First-principles data

compound  space group  system  theory  remark  result
NiSi  Pnma  isolated 0.67 nm thick (010) slab, slab of 4 atomic layers, ordered N adlayer (3.5 atoms/nm²) on the top surface, 300 K, transport along [100]  RPBE on rescaled r²SCAN geometries  not checked against measurements  ballistic conductance normalised to width 3.69 G₀/nm; ballistic conductance per unit cross-sectional area 0.422 ×10¹⁵ S/m²; area-normalized ballistic conductance relative to bulk 0.662; conductivity normalised by its bulk value at the same constant τ 0.358; ballistic conductance normalized to the clean-film value in the same crystallographic direction 0.646
gas-phase reaction PMe2(OtBu) → PMe2 + OtBu  -  -  a collision-limit estimate on r²SCAN-D4//PBE0-D3(BJ)  not checked against measurements  upper-limit estimate of log10(k_∞ / s⁻¹) at T = 200 °C -16.4; upper-limit estimate of log10(k_∞ / s⁻¹) at T = 300 °C -10.1; upper-limit estimate of log10(k_∞ / s⁻¹) at T = 400 °C -5.6
amorphous InGaZnO4  -  O atom (bonded to 2 In and 2 Zn; 3.93 Å from the defect) at an O vacancy (charge +2; the missing O was bonded to 2 Ga and 1 Zn; nearest metals Zn at 1.6 Å, Ga at 2.3 Å, Ga at 2.3 Å, Ga at 2.6 Å and Ga at 3.2 Å)  r²SCAN  not checked against measurements; a learned potential made the glass; without the cell's charged background, about 0.2 eV higher per unit of positive charge; with the core hole its sign may differ  ΔE_B(O 1s, initial state) with respect to the pristine-film O average 0.13 eV; initial-state ΔBE(O 1s) vs. the same atom without the defect -0.08 eV
gas-phase reaction Ti(MeCp)Et3 → Ti(MeCp)HEt2 + C2H4  -  -  CCSD(T)//PBE0-D3(BJ)  not checked against measurements  reaction enthalpy ΔH_r at T = 298 K 115.1 kJ mol⁻¹
one Ru atom on an ideal, vacancy-free GaS ML membrane (freestanding)  -  -  RPBE on r²SCAN+rVV10 geometries  not checked against measurements; the highest hop lies on one face, not in the crossing  out-of-plane migration barrier through the layer, starting at the deepest site 3.11 eV
an adlayer of atomic N on Si-terminated C49-TiSi2(021) (axes a < c < b)  -  1.36 nm² cell  RPBE//rev-vdW-DF2  not checked against measurements  E_form per adsorbate (mean, 0.7 nm⁻², N2(g) reference) -0.86 eV; E_form per adsorbate (mean, 2.2 nm⁻², N2(g) reference) -0.85 eV; E_form per adsorbate (mean, 3.7 nm⁻², N2(g) reference) -0.84 eV; E_form per adsorbate (mean, 5.9 nm⁻², N2(g) reference) -0.67 eV
Cu(CF3C(O)CC(CF3)O)(hfac) adsorbed on Al-terminated θ-CuAl2(001)  -  hfac: hexafluoroacetylacetonate  r²SCAN+rVV10//rev-vdW-DF2  the same calculation in rev-vdW-DF2 missed its lab check  E_form (ref. Cu(s), H2O(g), CH4(g), HF(g), H2(g)) 16.37 eV
cubic diamond (C)  -  (H_i–Ge_C) defect complex, most favourable atomic arrangement for each defect charge  r²SCAN  -  minimum eigenvalue of the elastic dipole tensor P(q = +1), electron chemical potential at the VBM (positive for a defect that expands the host) 35.4 eV; P_2 (principal elastic dipole components ordered P_1 ≤ P_2 ≤ P_3, positive = expansive), q = +1, E_F = E_VBM 35.8 eV; largest principal elastic dipole component, q = +1, Fermi level referenced to and set at the VBM (positive sign for lattice dilation) 59.1 eV